Computed values

Crystal  Space group  Case  Functional  Remark  Result  measured
CdCN2  R-3m  -  TM  -  calculated largest spacing between adjacent energy levels near the Fermi level 2.291 eV; calculated electronic gap between occupied and empty levels 2.291 eV  -
ordered In0.5Al0.5P0.25Sb0.75  Cm  -  DFT (LDA)  doubtful: it includes the strain energy of another functional's geometry  E_form -0.18 eV per atom  -
La3B2N4  Immm  (100) surface, d_slab = 7.2 Å  DFT-HSE06  -  DOS near EF (about ±0.2 eV) 0.272 states/eV per atom  -
Zr4AgZn  P4/mmm  (110) surface, d_slab = 9.2 Å  HISS+SOC  -  DOS near EF (about ±0.2 eV) 0.773 states/eV per atom  -
chalcopyrite silver aluminum telluride  -  -  DFT-PBEsol  -  lattice parameter a 6.281 angstrom; length of lattice vector c 12.11 angstrom  a = 6.309, c = 11.85 Å (chalcopyrite, 298 K)
Pt3Pd5  R-3m  neutral vacancy on the Pd sublattice (site 1 of 3), 32-site supercell  DFT-r2SCAN  -  mean outward displacement of first-shell atoms from the defect site -0.064 angstrom; max. displacement of host atoms 0.065 angstrom  -
TaPd  P4/nmm  -  GAM  -  DOS near EF (about ±0.4 eV) 0.669 states/eV per atom  -
Ag2H2OFI  P2_1  neutral vacancy on the Ag sublattice (7-fold site), 28-site supercell  rev-vdW-DF2  -  calculated largest spacing between adjacent energy levels near the Fermi level 1.347 eV; calculated electronic gap between occupied and empty levels 0.000 eV  -
RbBe4As3  P4/mmm  neutral vacancy on the As sublattice (4-fold site), 32-atom cell, chemical potentials of the pure elements  DFT-r2SCAN  -  defect formation enthalpy ΔHf 3.92 eV  -
ordered In0.2Al0.8Sb  I-4m2  neutral antisite Al on the Sb sublattice (site 3 of 3), 30-site supercell  DFT-PBEsol  -  calculated largest spacing between adjacent energy levels near the Fermi level 0.792 eV; calculated electronic gap between occupied and empty levels 0.000 eV  -
Heusler UNi2Sn  -  -  vdW-DF2  -  DOS near EF (about ±0.4 eV) 1.600 states/eV per atom  -
β′-Mg9Si5  -  Au atom occupying a Mg lattice site (4-fold site), substitution level 1/18  DFT-HSE06  doubtful: it includes the strain energy of another functional's geometry  substitution energy E_sub 0.06 eV  -
CoPt3  P4/mmm  (110) surface, 3.8 Å film  DFT-PBEsol  -  E_surf 2.42 J/m^2  -
Ga6NP2As3  C2  neutral antisite Ga on the As sublattice (site 1 of 3), 36-atom cell, chemical potentials of the pure elements  MACE-MPA-0 (machine-learned potential)  -  defect formation enthalpy ΔHf 1.38 eV  -
B2 TiRu  -  Na atom occupying a Ti lattice site, substitution level 1/16  DFT-HSE06  -  DOS near EF (about ±0.4 eV) 0.208 states/eV per atom  -
V2MoB4  Immm  (100) surface, 4.5 Å film  DFT-PBEsol  -  work function φ 4.75 eV  -
CsFeS2O8  P-3  -  DFT-r2SCAN  not the ground state  E_form -1.71 eV per atom  -
Mg8Ag6Sn  R-3  (0001) surface, 11.2 Å film  optPBE-vdW  -  work function φ 3.49 eV  -
HfTa5N6  P-3m1  Sn atom occupying a Hf lattice site, substitution level 1/4  DFT-r2SCAN  -  DOS near EF (about ±0.4 eV) 0.293 states/eV per atom  -
ZnGaNO  Pmc2_1  (010) surface, d_slab = 5.6 Å  DFT (LDA)  doubtful: it includes the strain energy of another functional's geometry  E_surf 1.50 J/m^2  -
ordered W0.5Mo0.5S0.25Se1.75  P3m1  neutral vacancy on the Mo sublattice (next to 6 Se), 36-site supercell  DFT (LDA)  doubtful: the moment doesn't fit the electron count, so bands are partly filled on this k-mesh  net spin magnetization integrated over the cell 0.750 Bohr magnetons; maximum site-projected spin moment 0.113 Bohr magnetons  -
ordered Hf0.5Ti0.5CuSi2  P4mm  -  DFT-r2SCAN  -  DOS near EF (about ±0.4 eV) 0.376 states/eV per atom  -
BaCuBi  P-6m2  (11-20) surface, d_slab = 4.6 Å  r2SCAN+SOC  -  electron affinity χ 2.36 eV  -
YbIr  -  film with its surfaces parallel to the (110) planes, approx. thickness 12 Å, Co instead of the outermost Ir  DFT-PBEsol  doubtful  work function φ 2.56 eV  -